{"compound": "RbKCu2C4", "space_group": "Pmmm", "system": "2 + 2 superlattice", "method": "PET-OMat-S (machine-learned potential)", "volume [Å³/atom]": 24}
{"compound": "PdCuTe2Se2", "space_group": "P2/m, monoclinic", "system": "1/1 SL", "method": "HSEsol", "calculated band gap [eV]": 0.0}
{"compound": "CsAg2IBrCl", "space_group": "Amm2, orthorhombic", "system": "1/1 SL", "method": "SevenNet-l3i5 (machine-learned potential)", "bulk modulus [GPa]": 8}
{"compound": "ZnCdAs4", "space_group": "P2221", "system": "2 + 2 superlattice", "method": "OFR2", "electron effective mass [m_e]": 0.20}
{"compound": "Ni2C", "space_group": "P63/mmc, hexagonal", "method": "v2-sregTM", "density of states within about 0.4 eV of the Fermi level [states/eV per atom]": 0.259}
{"compound": "Ti2Au", "space_group": "I4/mmm, tetragonal", "method": "mBEEF", "remark": "doubtful: it includes the strain energy of another functional's geometry", "formation energy [eV/atom]": -0.5}
{"compound": "Ca2Pd4SnGeSi2", "space_group": "P4mm, tetragonal", "system": "2/2 SL", "method": "AM05", "remark": "doubtful: it includes the strain energy of another functional's geometry", "formation energy [eV/atom]": -0.7}
{"compound": "Fe2CoPdNi4", "space_group": "P4/mmm, tetragonal", "system": "1/1 SL", "method": "r2SCAN", "formation energy [eV/atom]": -0.1}